According to ωB97M-V//ωB97X-D3(BJ), the gas-phase dissociation SeOCl⁻ → SeCl⁻ + O (remark: not checked against measurements; a ground state's spin is unsure) has a dissociation energy at 0 K of 3.57 eV. At the ωB97M-V//ωB97X-D3(BJ) level, the gas-phase dissociation AlMe2(NH2)⁺ → AlMe2⁺ + NH2 (remark: not checked against measurements) shows a dissociation energy at 0 K of 1.80 eV. At the ωB97M-V//ωB97X-D3(BJ) level, the gas-phase dissociation SiPhF2⁺ → SiF2⁺ + Ph (remark: not checked against measurements) shows a dissociation energy at 0 K of 5.85 eV. According to ωB97M-V//ωB97X-D3(BJ), the gas-phase dissociation BaS⁺ → Ba + S⁺ (remark: not checked against measurements) has a dissociation energy at 0 K of 8.46 eV. At the ωB97M-V//ωB97X-D3(BJ) level, the gas-phase dissociation HfCp2Me2⁺ → HfCp2Me + CH3⁺ (remark: not checked against measurements) shows a dissociation energy at 0 K of 4.85 eV. According to ωB97M-V//ωB97X-D3(BJ), the OsOF2⁺ + F dissociation pathway of isolated OsOF3⁺ (remark: not checked against measurements) has a dissociation energy at 0 K of 2.75 eV. At the ωB97M-V//ωB97X-D3(BJ) level, CrO2⁻ formation by gas-phase elimination of atomic Cl from CrO2Cl⁻ (remark: not checked against measurements; the double hybrid and the other functionals disagree) shows a dissociation energy at 0 K of 4.60 eV. At the ωB97M-V//ωB97X-D3(BJ) level, SnH3(NCO)⁻(g) → SnH2(NCO)(g) + H⁻(g) (remark: not checked against measurements) shows a dissociation energy at 0 K of 2.92 eV.